Computed values

| compound | case | theory | remark | result |
|---|---|---|---|---|
| bare TiN(100) surface | reaction RuCpEt(CO)2 → Ru(C5H5)(CO)2* + Et* (RuCpEt(CO)2 = dicarbonyl(cyclopentadienyl)(ethyl)ruthenium), slab cell with a surface area of 1.16 nm² | RPBE//r2SCAN+rVV10 | not checked against measurements | ΔE$_{rxn}$ (separated reactants → adsorbed products, surface annealed) -0.09 eV |
| amorphous Si3N4 with 4.3 NH2 and 4.3 NH per nm², carrying the product of N-H* + MoO2(acac)2 → N-MoO2(acac)* + Hacac | reaction MoO2(acac)* + H2 → MoHO(OH)(acac)*, 2.33 nm² surface unit cell, gas-phase pressure of 10 Pa | transition-state theory on rev-vdW-DF2//r2SCAN+rVV10 | not checked against measurements; its edge-sharing tetrahedra may be unusually reactive; one patch of a glass that a learned potential made; the precursor's own reaction is doubtful; the reference surface relaxed to a lower form; the slab has a lower form; with estimated vibrations | log10 of the first-order rate constant for reaction of the adsorbed species, in s⁻¹, at 250 °C -3.6 |
| a-HfO$_{2}$ with an OH site density of 6.7 sites/nm² | reaction Mo(cht)(CO)3 → Mo(cht)(CO)2* + CO (Mo(cht)(CO)3 = tricarbonyl(cycloheptatriene)molybdenum), 1.19 nm² surface unit cell, gas-phase pressure of 10 Pa | transition-state theory on r2SCAN+rVV10 | not checked against measurements; one patch of a glass that a learned potential made | Arrhenius-form activation energy for release of the gaseous product from the surface at 250 °C 0.16 eV; lg(A/s⁻¹), desorption of the gaseous product, T = 250 °C 13.9; log10[k$_{des}$(product) (s⁻¹)] at 250 °C 12.4 |
| bare Ru(0001) | reaction RuO4 → RuO3* + O* at a full inhibitor layer of 1-octanethiol (bound by OctSH → C8H17S* + ½ H2; 5.7 per nm²), 1.57 nm² cell | r2SCAN+rVV10 | not checked against measurements; from a constrained structure, not a true saddle; the inhibitors move aside, over an unknown barrier; the top may be a constrained point on the way into the layer | E$_{TS}$ − E(separated reactants) -0.18 eV; inhibitor-induced shift in transition-state energy (inhibited minus uninhibited surface, each at its best site) 5.08 eV |
| clean (110) surface of copper | reaction MoO2Cl2 → MoO2Cl* + Cl* at a full inhibitor layer of butanethiol (bound by BuSH → C4H9S* + ½ H2; 5.6 per nm²), slab cell with a surface area of 1.08 nm² | rev-vdW-DF2//r2SCAN+rVV10 | not checked against measurements; the inhibitors move aside, over an unknown barrier | energy of the adsorbed products relative to the separated reactants 0.01 eV |
| methylated amorphous SiO2 (a model of SiOCH), with 2.8 Si-CH3 and 1.4 OH per nm², carrying the product of O-H* + Ru(EtCp)(NC4H4) → O-Ru(EtCp)* + pyrrole | H2 adsorbed, 1.45 nm² cell | r2SCAN+rVV10 | one patch of a glass that a learned potential made; the reference surface relaxed to a lower form; the slab may have a lower form | nearest-neighbor distance from the molecule's H to surface Ru 1.72 Å; increase in d(H-H) over its gas-phase value for the adsorbed molecule's most stretched H-H bond 16 %; net Bader charge of the adsorbed molecule -0.03 e |
| clean (110) surface of tungsten | MoF6 adsorbed on a full inhibitor layer of ethanol (bound by EtOH → C2H5O* + ½ H2; 6.7 per nm²), less one molecule per cell,, slab cell with a surface area of 1.48 nm² | rev-vdW-DF2//r2SCAN+rVV10 | not checked against measurements; the adsorbed precursor is ionized, so this holds only at about one per cell; the reference layer relaxed to a lower form | molecular adsorption energy (negative if bound) -1.59 eV |
| amorphous WO$_{3}$ with 4.1 OH/nm² (model of the native oxide on W) | reaction O-[C6H11]* + HfCl4 → O-HfCl3* + [C6H11]Cl at a full inhibitor layer of 3-hexyne (bound by hexyne + H* → C6H11*; 2.7 per nm²), 1.46 nm² surface unit cell, gas-phase pressure of 10 Pa | transition-state theory on rev-vdW-DF2//r2SCAN+rVV10 | not checked against measurements; from a constrained structure, not a true saddle; one patch of a glass that a learned potential made; with estimated vibrations | log10 of the first-order rate constant for reaction of the adsorbed species, in s⁻¹, at 250 °C -5.3 |